| formula | case | theory | remark | enthalpy at 298 K relative to the separated reactants [kJ/mol] |
|---|---|---|---|---|
| reactant complex of the gas-phase oxidative addition CuCp + CH3OH → CuH(CH3O)Cp | calculated as a singlet | ωB97M-V//ωB97X-D3(BJ) | not checked against measurements | -82.7 |
| the product complex of the gas-phase ligand exchange Co(tmeda)Cl2 + SiH2I2 → Co(tmeda)ClI + SiH2ClI | quartet; tmeda: tetramethylethylenediamine | r2SCAN-D4//ωB97X-D3(BJ) | not checked against measurements | -47.1 |
| product-side complex in the gas-phase protolytic ligand exchange NbH2F3 + H2 → NbH3F2 + HF | calculated as a singlet | PW6B95-D3(BJ)//ωB97X-D3(BJ) | not checked against measurements | 91.5 |
| complex of SiCl2(CH3)2 with AlH(CH3)2 formed when SiHCl2CH3 and Al(CH3)3 exchange ligands in the gas phase | calculated as a singlet | PW6B95-D3(BJ)//ωB97X-D3(BJ) | not checked against measurements | -51.5 |
| intermediate formed when WH3Cl2 undergoes gas-phase ligand exchange with AlH3 to yield WH4Cl and AlH2Cl | doublet, old and new bonds simultaneously present | PBE0-D3(BJ)//ωB97X-D3(BJ) | not checked against measurements; strong spin-orbit coupling is left out | -149.6 |
| product complex of the gas-phase protolysis Rh(MeCp)(chd) + CH3CH2OH → Rh(CH3CH2O)(chd) + MeCpH | singlet; MeCpH: 1-methylcyclopentadiene, chd: 1,3-cyclohexadiene | PW6B95-D3(BJ)//ωB97X-D3(BJ) | not checked against measurements | 94.6 |
| intermediate of the gas-phase reaction Mo(N(CH3)2)4 + cyclo[NHSiH2NHSiH2] → Mo(NHSiH2NHSiH2N(CH3)2)(N(CH3)2)3 | singlet, with both the old and the new bonds; second reactant: a molecular model of a silazane ring of two Si; surface modeled: silicon nitride | r2SCAN-D4//ωB97X-D3(BJ) | not checked against measurements; a structure keeps a stray imaginary mode | -34.7 |
| the product complex of the gas-phase protolysis Sb(N(CH3)2)3 + N2H4 → Sb(N(CH3)2)2(NH2NH) + HN(CH3)2 | singlet | PW6B95-D3(BJ)//ωB97X-D3(BJ) | not checked against measurements | -21.5 |